Calculations on I41md NbAs(001) on I4/mmm Gd2BiO2(001) with r2SCAN+rVV10 yield a work function of NbAs minus that of Gd2BiO2 of -0.30 eV.
Calculations on P63/mcm Y5Si3(0001)/Fd-3m YNi2(111) with r2SCAN+rVV10 (remark: the work of separation and contact potential missed their lab checks) yield a work function of Y5Si3 minus that of YNi2 of -1.17 eV.
Calculations on I4/m Nb21S8(110) on Pm-3m SrMg(100) with r2SCAN+rVV10 (remark: the work of separation and contact potential missed their lab checks) yield a work function of Nb21S8 minus that of SrMg of 0.38 eV.
With r2SCAN+rVV10, we obtain for Pm-3m PrHg(100)/Fm-3m NbN(100) (remark: the work of separation and contact potential missed their lab checks) a work function of PrHg minus that of NbN of -0.05 eV.